DFT results

free-standing HfO<sub>2</sub> slab (parent phase: monoclinic P21/c, orientation: (001), cation layers: 6), Nb,N co-doped 2×1 cell, 1 Nb on Hf and 1 N on O per 53 Å² cell, bare, dopants in the outermost cation layer by one-shot HSE06 on r2SCAN+rVV10 orbitals and geometries (remark: the same calculation in r2SCAN+rVV10 missed its lab check) -> E<sub>seg</sub> (vs. film center, < 0 favorable) -0.861 eV per Nb